Simulation summary

According to r2SCAN, FeIrO4 (Cmmm) has a mass density of 8.24 g/cm3, an energy above the lowest-energy combination of other phases of 1 meV/atom and a crystal binding energy relative to isolated atoms of 5.05 eV atom⁻¹.